| crystal | symmetry | system | method | remark | result |
|---|---|---|---|---|---|
| hafnon (HfSiO4) | - | +1.5% uniaxial strain along [110], other dimensions held | DFT-PBEsol | - | hole mass (harmonic mean over directions) 2.229 m_e; energy relative to the unstrained cell 2.001 meV/atom; uniaxial stress, positive in tension 4.437 GPa |
| SnC2N2Se2 | No. 2 | on the lattice of SnC2N2S2 | LAK | - | hole mass (harmonic mean over directions) 0.567 m_e |
| double perovskite Sr2YTaO6 | - | at 12 GPa | DFT-r2SCAN | doubtful | hole mass (harmonic mean over directions) 3.211 m_e |
| thiogallate-type CdAl2Se4 | - | -0.8% biaxial strain in the (001) plane | DFT-r2SCAN | doubtful | hole mass (harmonic mean over directions) 0.513 m_e |
| Cs2H2Te | No. 15 | +2% biaxial strain in the (010) plane | DFT (LDA) | doubtful | hole mass (harmonic mean over directions) 1.883 m_e |
| GaBPAs | No. 160 | - | GLLB-SC | - | hole mass (harmonic mean over directions) 0.227 m_e |
| NaRhS2 | No. 164 | - | r2SCAN+SOC | - | hole mass (harmonic mean over directions) 1.355 m_e |
| RbAg3S2 | C2/m | - | EV93 | - | hole mass (harmonic mean over directions) 0.874 m_e |